r²SCAN predicts that monoclinic Zr19C16As4 in C2/m, no. 12 has a shear modulus of 132 GPa and a Young's modulus of 323 GPa.

r²SCAN predicts that cubic Co3AlB in Pm-3m, no. 221 has a shear modulus of 116 GPa and a Young's modulus of 293 GPa.

r²SCAN predicts that tetragonal AgCd2BS4 in I-42m, no. 121 has a shear modulus of 23 GPa and a Young's modulus of 61 GPa.

r²SCAN gives Sm6Ni16Si7 in Fm-3m a shear modulus of 61 GPa and a Young's modulus of 159 GPa.

PBEsol predicts that orthorhombic indium monosulfide has a shear modulus of 20 GPa and a Young's modulus of 51 GPa.

r²SCAN gives orthorhombic MnPt4 in Cmmm, no. 65 a shear modulus of 88 GPa and a Young's modulus of 236 GPa.

r²SCAN gives tetragonal HfTaMn2Co4Sb4 in I-4, no. 82 a shear modulus of 75 GPa and a Young's modulus of 190 GPa.

r²SCAN+rVV10 predicts that WZ aluminum arsenide has a shear modulus of 43 GPa and a Young's modulus of 109 GPa. Experiment gives AlAs (F-43m) a shear modulus of 44 GPa and a Young's modulus of 116 GPa.